Calculated properties

| formula | space group | functional | result |
|---|---|---|---|
| HfCoIn<sub>5</sub> | P4/mmm, #123 | r²SCAN | V/N 20.7 A^3/atom |
| YCo<sub>3</sub>Si<sub>2</sub> | Imma, #74 | r²SCAN | unscreened free-carrier plasma energy ħω_p 2.74 eV; minimum Drude plasma frequency over polarization directions 1.90 eV; first (lowest) plasmon energy 18.80 eV; plasmonic figure of merit −ε′/ε″ at 633 nm 0.05; solar absorptance α<sub>s</sub> (opaque) 47 %; daylight transmittance of a 10 nm film 31 % |